DFT results

Sc5CdZn4 (P4/mmm) was studied in r²SCAN, where its mean Bader basin volume (Sc) equals 12.5 Å³, its mean Bader basin volume (Cd) equals 29.3 Å³ and its mean Bader basin volume (Zn) equals 24.9 Å³.
Sr5Pb4 (Pnma) was studied in r²SCAN, where its mean Bader basin volume (Sr) equals 23.4 Å³ and its mean Bader basin volume (Pb) equals 55.3 Å³.
Within r²SCAN, HfZr2Mn8Al (P3m1) is found to have a mean Bader basin volume (Hf) of 15.6 Å³, a mean Bader basin volume (Zr) of 15.5 Å³, a mean Bader basin volume (Mn) of 15.7 Å³ and a mean Bader basin volume (Al) of 15.2 Å³.
Cs2SeI6 (Fm-3m) was studied in r2SCAN+rVV10, where its mean Bader basin volume (Cs) equals 38.8 Å³, its mean Bader basin volume (Se) equals 18.8 Å³ and its mean Bader basin volume (I) equals 46.5 Å³.
Within r²SCAN, Pd9Ag2Sb (P4/mmm) is found to have a mean Bader basin volume (Pd) of 15.7 Å³, a mean Bader basin volume (Ag) of 15.1 Å³ and a mean Bader basin volume (Sb) of 16.4 Å³.
Within r2SCAN+rVV10, Ba2InBiP (P2_1/m) is found to have a mean Bader basin volume (Ba) of 31.4 Å³, a mean Bader basin volume (In) of 31.9 Å³, a mean Bader basin volume (Bi) of 54.8 Å³ and a mean Bader basin volume (P) of 37.6 Å³.
Within r²SCAN, FeRu5 (Amm2) is found to have a mean Bader basin volume (Fe) of 10.4 Å³ and a mean Bader basin volume (Ru) of 13.8 Å³.
Within r2SCAN+U, Rb4VF6 (R-3c) is found to have a mean Bader basin volume (Rb) of 25.5 Å³, a mean Bader basin volume (V) of 10.1 Å³ and a mean Bader basin volume (F) of 16.0 Å³.